At the DFT-HSE06 level, Al substituting for the Si atom at a dangling-bond site (three C back bonds) near the interface between SiO2 and the polar faces of 4H-SiC (at a depth of 0.8 Å in 4H-SiC, measured from interface 1 between its Si face (0001) and SiO2) (remark: one site in one model; shallow levels aren't counted) shows a stable charge state across the 4H-SiC band gap of 0.00 e.

According to HSE06 on r2SCAN geometries, cubic CuI [F-43m] (shear plane (111), shear direction [11-2], remaining stresses zero) (remark: the same calculation in r2SCAN missed its lab check; another distortion may set in much earlier) has an estimated ideal shear strength (ISS) at the peak strain from r2SCAN of 2.21 GPa.

According to PBEsol on HSE06 geometries, the beryllium-beryllium pair (BeC–BeC) in diamond (C) (charge +1, spin 1/2, about Cs symmetry, nucleus: C with 4 C at 1.51 to 1.56 Å, 1.51 Å from the atom with the most spin) has an isotropic HFCC for ¹³C of -7.28 MHz, an anisotropic ¹³C HFC A_aniso (A∥ = A_iso + 2A_aniso) of 1.33 MHz and a Voronoi spin population of the atom of 0.005 electrons.

According to PBEsol on r2SCAN geometries, vacancy-assisted bismuth migration in cubic Al2Pt [Fm-3m] (occupying the Al lattice site, associated with a missing Al atom) (remark: the same calculation in r2SCAN missed its lab check) has a diffusion activation energy at constant vacancy concentration of 0.46 eV.

According to a mean-field microkinetic model on r2SCAN+rVV10//rev-vdW-DF2 (worse than guessing on published processes), thermal ALD of Ru on Ru(0001) from Ru(hfac)2(CO)2, then O2, then H2 (doses: 10 Pa for 2 s then 100 Pa for 10 s then 100 Pa for 10 s, with 5 s purges, hfac: hexafluoroacetylacetonate) (remark: this model missed its lab check; the model has no sink for the precursor's carbon, so any that stays limits growth) has a lower limit of the ALD temperature window (scanned from 50 to 400 °C) of 125 °C.

At the CCSD(T)//ωB97X-D3(BJ) level, the gas-phase protolysis SiHI2N(CH3)2 + HI → SiI3N(CH3)2 + H2 (remark: the same calculation in ωB97M-V missed its lab check on activation energies; its basis overbinds saddles with such heavy atoms, so the barrier is probably too low) shows an enthalpy of the singlet transition state relative to the separated reactants at 298 K of 146.7 kJ/mol.

At the DFT-PBEsol level, vacancy-assisted diffusion of substitutional tin on boron sites in c-BN (path: the lowest for long-range travel, charge -2) (remark: not checked against measurements) shows a migration energy of 3.82 eV, a pressure derivative of the migration barrier, dE_m/dP of 1.1 Å³, a rate of change of the diffusion barrier with equibiaxial tensile strain in the (001) plane, lowest value over orientations of -146 meV/%, a rate of change of the diffusion barrier with equibiaxial tensile strain in the (001) plane, highest value over orientations of 170 meV/%, a minimum strain derivative of the migration barrier over orientations, uniaxial stress along [110] (tensile strain positive) of -134 meV/% and a largest (most positive) strain coefficient of the migration energy among orientations, under uniaxial tension along [110] of 123 meV/%.

At the HSE06 on r2SCAN geometries level, an O atom (bonded to 4 In; 2.86 Å from the defect) at an O vacancy holding two H (charge +2; as one H on metal and a hydroxyl; the missing O was bonded to 2 In and 1 Zn; nearest metals Zn at 1.9 Å, In at 2.3 Å, In at 2.5 Å, Zn at 2.7 Å and In at 3.4 Å) in amorphous In-Zn mixed oxide with a molar In-to-Zn ratio of 5:1 (remark: such values missed their lab check; a learned potential made the glass) shows a ¹⁷O C_Q of 4.04 MHz.

At the HSE06-D3(BJ)//r2SCAN+rVV10 level, the etch step (*Si)2(*SiH)SiI + HI(g) → (*Si)(*SiH)SiI2 + *SiH (HI breaking the Si-Si back bond) on H/Si(100)-(2×1) with H-Si-Si-H dimers (A_cell = 1.18 nm²) (remark: its k-points omit Γ, so the gap may be too wide) shows a theoretical band gap of the thin slab before the reaction step, including surface states of 2.11 eV, a highest occupied orbital energy of the initial slab on the absolute vacuum scale of -5.70 eV, a lowest unoccupied level of the slab relative to the vacuum level before reaction of -3.59 eV, a theoretical band gap of the thin slab at the transition state, including surface states of 1.91 eV and a theoretical electronic gap of the thin slab model with surface-bound products, counting surface states of 1.70 eV.

At the r2SCAN + Landauer transport level, substitutional Zn on Ni sites at the Σ3 (111)[1-10] STGB in CsCl-structured NiAl (areal solute density 3.52 atoms/nm²) (remark: this method missed its lab check on pure metals' clean boundaries; may not be converged) shows a ΔRA relative to the clean boundary of 0.109 fΩ m², a resistance–area product (RA) of 0.808 fΩ m², a mean electron reflection probability of 46.6 % and a Landauer–Büttiker conductance per unit area of 0.5768 ×10¹⁵ S/m².

At the optB88-vdW//rev-vdW-DF2 level, the surface reaction SiCl4(a) → SiCl3(a) + Cl(a) on the Si termination of TaSi2(10-12) in the presence of 11.8 preadsorbed Si atoms per nm² (slab cell with a surface area of 1.53 nm²) (remark: the same calculation in rev-vdW-DF2 missed its lab check on clean surfaces' barriers; DFT didn't follow the whole path) shows an intrinsic activation energy of the surface step, from the adsorbed reactant of 0.57 eV and a transition-state level on the energy profile, with the gas-phase reactant as zero of -0.04 eV.

According to PBE0-D3(BJ)//ωB97X-D3(BJ), the gas-phase oxidative addition TaHCp2 + CH4 → TaH2(CH3)Cp2 (remark: the same calculation in ωB97M-V missed its lab check on transition metals' reaction enthalpies; strong spin-orbit coupling is left out) has an enthalpy change of the reaction at 298 K of -33.7 kJ/mol.

At the r2SCAN+rVV10 on r2SCAN geometries level, the recoil ejection of F from the surface of monolayer MoS2 with 1.4 F per nm² added (outermost F coordinated to 1 S of the surface, kicked straight out along the normal, lateral cell area 1.40 nm², 0 K) (remark: not checked against measurements) shows a rigid dissociation energy for loss of neutral F (no atoms relaxed) of 2.50 eV.

According to HISS, interstitial O near the interface of HfSiO4 on Si(001) (0.8 Å into the Si from interface 2, the lower (001) face of Si against HfSiO4, bonded to 2 Si at charge 0, bonded to 1 Hf + 1 Si at charge -2) (remark: one site in one model; includes a wider rearrangement of the stack; the defect moves or rebonds away from this site; its depth differs with its charge; the same calculation in HSE06 missed its lab check) has an effective electron correlation energy, U_eff, of the defect in charge state -1 of -2.69 eV.

At the r2SCAN on r2SCAN+rVV10 geometries level, 2H-WS2:Mo (P63/mmc, [Mo] = 7.7×10²⁰ cm⁻³, 4.17% of W sites) (layered bulk, neutral dopants in a periodic supercell, undoped r2SCAN+rVV10 lattice parameters, without SOC) (remark: not checked against measurements) shows a valence-band shift ΔEv relative to the undoped crystal, aligned at the host cores of -0.006 eV, a spectral weight retained by the valence band edge of 100 %, a Mo-projected weight of the valence-band edge of 4.0 %, a doping-induced conduction band edge shift (aligned at the host cores) of -0.012 eV, an unfolded spectral weight of the conduction band minimum of 98 % and a Mo character of the CBM of 8.2 %.

At the DFT-r2SCAN level, a Ga atom (bonded to 4 O; 3.43 Å from the defect) at an O vacancy with one H 2.7 Å away (charge -1; as H on metal; the missing O was bonded to 1 Ga and 2 Zn; the metals nearest to the vacant site are Ga at 1.4 Å, Zn at 1.8 Å, Ga at 2.9 Å, Zn at 3.4 Å and Ga at 3.7 Å) in reduced-density amorphous InGaZnO4 (ρ = 5.53 g cm⁻³) (remark: such values missed their lab check; a learned potential made the glass; metals trap two of the electrons, and in HSE06 such forms are almost never as stable as charge +1) shows a ⁷¹Ga quadrupole coupling C_Q (eQV_zz/h) of -16.4 MHz and a ηQ of 0.11.

At the transition-state theory on r2SCAN+rVV10 level, the reaction Si-O + H2S → Si-SH + H-O of one molecule with one Si-O bond in Si28B6P4O75 model of BPSG with three B and two P for every 14 Si (attack at the Si of one SiO4 unit, 1.62 Å bond taken as typical, leaving O shared by 2 Si with a bridging angle of 136°) (remark: not checked against measurements; the glass is a bond-switching model; no tunnelling or back reaction) shows a log10 prefactor (s⁻¹, incl. ZPE term, 900 °C) of 12.6.

According to DFT-PBEsol, the band of the C-H stretch of CH3 bonded to N (the lower in wavenumber of 2 such; 2 modes per cell) at the reacting site before the step NMe2* → NMe* + CH3* (earlier: NMe2 is adsorbed alone) on pristine Mo(110) (1.1 nm² per periodic cell) has an average length of the stretching bonds of 1.121 angstrom.

According to HISS, a missing oxygen atom with 2 added hydrogen atoms near the Si(001)/Si4O5N2 interface (0.6 Å deep in a-Si4O5N2, measured from interface 1) (remark: one site in one model; not checked against measurements) has an energy of the passivation reaction with respect to free H2 molecules, for a Fermi level at the center of the Si bandgap (negative values exothermic) of -2.12 eV.

According to DFT-HSE06, an N vacancy near the interface of HfO2 on GaN(0001) (0.9 Å into the GaN from interface 2, the N face, (000-1), of GaN against HfO2, at a site bonded to 3 Ga + 1 Hf) (remark: one site in one model) has a spin-only total magnetic moment of the supercell, charge state +1 of 0.00 μ_B and a minimum Ga–Ga distance across the vacancy (q = +1) of 2.81 angstrom.

According to ωB97M-V/SMD//B3LYP-D4, TS4 of Si-N bond breaking in Si(NH2)2(OH)-NHSiH3 (SiN_x cluster model) by HF in water (2 further explicit waters, etchant at 1 mol/L, associative path; at this point: Si-F forms) has a Wiberg index of the scissile Si–N bond to the leaving group of 0.74, a q_IAO(central Si) of 1.81 e, an intrinsic atomic orbital (IAO) charge of the departing nitrogen of -1.20 e and a WBI(Si–F, forming) of 0.10.

According to RPBE on rescaled r2SCAN geometries, a free-standing 1.84 nm thick (100) film of tetragonal NbP [I41md] (11-atomic-layer-thick film) (remark: not checked against measurements) has an excess energy with respect to bulk at 0 K of 0.267 eV per atom and a surface excess energy based on nominal area at 0 K of 2.43 J/m^2.

According to DFT-r2SCAN, an O atom (bonded to 1 In, 1 Ga and 2 Zn at 1.82 to 2.17 Å) in amorphous In-Ga-Zn-O (In:Ga:Zn = 1:2:1) (quenched structure 6, no defects) (remark: such values missed their lab check; a learned potential made the glass) has a ¹⁷O C_Q of 2.41 MHz and a ηQ of 0.83.

At the BEEF-vdW on rescaled rev-vdW-DF2 geometries level, outward diffusion of H at the Co/Si-terminated CoSi(100) surface (1.3 H atoms/nm², from its most stable site 2.15 to 4.3 Å deep to that up to 2.15 Å deep) (remark: not checked against measurements; not the effective barrier, as the route passes a lower minimum that would trap the atom) shows a transition-state energy relative to the initial state, excluding zero-point energy of 0.35 eV.